[r2SCAN with half a core hole] InGaZnO4 (amorphous, low density, 5.24 g/cm³), O atom (neighbours Ga at 1.85 Å (which has 4 O), In at 2.07 Å (5 O), Zn at 2.07 Å (5 O)), defect-free, quenched sample 2, 1 eV broadening, energy scale calibrated to ZnO's measured peak (remark: not checked against measurements; a learned potential made the glass): O K-edge XANES peak cross-section (only peak) = 1.14 Mb
[RPBE//r2SCAN+rVV10] Re(0001) with 3.8×10¹⁴ cm⁻² Cl adsorbed on the terrace, etch step *ReCl + *Cl → ReCl2(g) (the Re is an adatom, and takes Cl from the terrace), 1.05 nm² cell (remark: not checked against measurements; a higher saddle may lie on the way; the open-shell product is less sure): overall barrier including desorption (largest rise from any state to a later one) = 4.53 eV
[r2SCAN+rVV10] vacuum-separated HfO2 (001) slab containing 6 cation planes and constructed from the non-centrosymmetric orthorhombic structure (space group Pca2_1), polar axis c, at +1.5% biaxial strain, bare, faces named by its polarization as cut (remark: not checked against measurements; the film left that phase as it relaxed, and what it became depends on the search): cation layer 1–2 spacing (numbering from the +P face) = 2.601 Å, cation layer 2–3 spacing (numbering from the +P face) = 2.589 Å, cation layer 3–4 spacing (numbering from the +P face) = 2.581 Å, cation layer 4–5 spacing (numbering from the +P face) = 2.589 Å, cation layer 5–6 spacing (numbering from the +P face) = 2.602 Å
[r2SCAN meta-GGA] asymmetric tilt grain boundary in fcc Ir with tilt axis [111], θ = 19.1° and GB planes (-1 5 -4)/(-1 2 -1) (remark: not checked against measurements): GB energy = 1.98 J/m2
[r2SCAN+rVV10] Ce-doped monoclinic Hf0.5Zr0.5O2 (P21/c) with 6.25% of cation sites substituted, clamped to the polar phase's (111) plane at +2% biaxial strain, in its own lowest orientation, one quasi-random Hf15Zr15Ce2O64 cell (remark: not checked against measurements): shortest lattice parameter of the pseudocubic cell = 4.985 Å, middle pseudocubic lattice parameter = 5.135 Å, longest pseudocubic axis = 5.343 Å
[r2SCAN meta-GGA] alpha-gallia, N incorporated on the O sublattice (NO) (remark: this charge state isn't settled): nearest-neighbor N-O distance (charge state +5) = 1.28 Å, off-centre displacement of the N atom at charge +5 = 1.57 Å, nearest-neighbor N-Ga distance (charge state -1) = 1.88 Å, off-centre displacement of the N atom at charge -1 = 0.05 Å
[a collision-limit estimate on r2SCAN-D4//PBE0-D3(BJ)] gas-phase reaction Mn(iPrCp)2 → Mn(iPrCp) + iPrCp (remark: not checked against measurements; the functionals disagree widely; a ground state's spin is unsure): upper bound on log10(k∞/s⁻¹) at 200 °C = -9.5, upper bound on log10(k∞/s⁻¹) at 300 °C = -3.8, upper bound on log10(k∞/s⁻¹) at 400 °C = 0.2
[PBEsol on HSE06 geometries] SiO2/Si0.75Ge0.25(110) stack with the Si0.75Ge0.25 coherently strained to silicon, model's 10 Ge atoms bonded to three Si and one Ge in the Si0.75Ge0.25 in a stack (remark: atoms' shifts narrowly missed their lab check; one small model of the interface): average initial-state germanium 2p core-level binding energy shift with respect to the mean line position within the Si0.75Ge0.25 = 0.00 eV, min. initial-state Ge 2p CLS (vs. Si0.75Ge0.25 interior average) = -0.05 eV, highest initial-state contribution to the Ge 2p XPS shift from the mean line inside the Si0.75Ge0.25 = 0.04 eV
[LAK on r2SCAN geometries] amorphous indium gallium zinc oxide with an atomic ratio of In:Ga:Zn = 1:1:4, In atom (bonded to 6 O at 2.11 to 2.27 Å), defect-free, quenched sample 4 (remark: such values missed their lab check, which had only other elements; a learned potential made the glass): quadrupole coupling constant C_Q of ¹¹⁵In = 113 MHz
[HISS] c-elemental silicon, interstitial Mo (Mo_{i}), net spin 1 μB at charge +1 and 0 μB at charge 0 (remark: this method missed its lab check): transition level ε(+/0) measured from the VBM = 0.52 eV, transition level ε(+/0) measured down from the CBM = 0.90 eV; vs measured: Si (Fd-3m): defect level above the valence band 0.28 eV (for Mo, donor, interstitial)
[HSE06 hybrid DFT] β-Si3N4 (P63/m), C on Si's site next to O on N's site, charge -2, spin 1/2, on the N site with 3 Si at a mean 1.74 Å, about C1 symmetry, nucleus: Si with 4 N at 1.72 to 1.74 Å, 2.51 Å from the atom with the most spin: N↑ − N↓ in the atom's Voronoi cell = 0.007 electrons, PAW-sphere s spin population of the atom = 0.001 electrons, spin-up minus spin-down p occupation in the atom's PAW sphere = 0.001 electrons, d-projected spin magnetization within the atom's PAW sphere = 0.003 electrons
[ωB97M-V//ωB97X-D3(BJ)] gas-phase dissociation TaF5(py)⁺ → TaF4(py) + F⁺, py: pyridine (remark: not checked against measurements): 0 K dissociation energy = 13.44 eV
[r2SCAN+rVV10] Pca2₁ HfO2 with 12.5% La on cation sites, compensated by vacancies on 3.12% of O sites, stress-free, one quasi-random Hf28La4O62 cell: volume/cation = 34.52 Å3, mean polar displacement of the anions from their fluorite sites = 0.217 Å
[PBEsol ΔSCF on r2SCAN+rVV10 geometries] clean (-111) face of ZrO2 in the monoclinic phase, surface Zr atom (bonded to 6 O, and to N of the adsorbate; 0.8 Å below the adsorbate-free surface's top heavy atom) beside the adsorbed product of the step SiMe3(NMe2) → SiMe3* + NMe2*, coverage 0.75 per nm² (remark: its lab check passed, but had no case like this; the product may have lower forms; less sure for a transition metal in a compound): Zr 3d5/2 relative binding energy (substrate line set to zero) = 0.14 eV
[RPBE//rev-vdW-DF2] surface-bound CH3CHCH on silicon-terminated tetragonal MoSi2(112) (remark: the same calculation in rev-vdW-DF2 missed its lab check): formation energy with CH4(g) and H2(g) as reference states = 2.76 eV
[r2SCAN with HSE06 band edges] ferroelectric lithium metaniobate, Mo incorporated on the Li sublattice (MoLi) (remark: less sure for a partly filled d or f shell; an unsure finite-size correction; a charge may not be stable; the host's gap is unsure): transition level ε(4+/3+) measured from the VBM = 3.00 eV, transition level ε(4+/3+) measured down from the CBM = 2.04 eV